Crystal; Space group; Functional; Remark; ΔH_mix relative to CoAgSi2 (Pmc21) and CoAgGe2 (Pmc21) [meV atom⁻¹]
CoAgSiGe; Pmc21; PET-OMat-S (machine-learned potential); doubtful: the cell and its end members may not have kept one structure; -13.91